Calculated properties

PBE predicts that niobium-site molybdenum (MoNb) in Al3Nb2Hf3 (P6_3/mcm) (1 of 8 replaced) has a density of states within about 0.4 eV of the Fermi level of 0.681 states/eV per atom.